Q: What does SevenNet-0 (machine-learned potential) give for LaY₃Sc₄O₁₂ (Pm)?
A: The excess enthalpy over a mechanical mixture of Pnma LaScO₃ and Pnma YScO₃ is 5.831 meV atom⁻¹.

Task: estimate the SevenNet-0 (machine-learned potential) result for La₃YSc₄O₁₂ (Pm).
Answer: excess enthalpy over a mechanical mixture of Pnma LaScO₃ and Pnma YScO₃ 5.625 meV atom⁻¹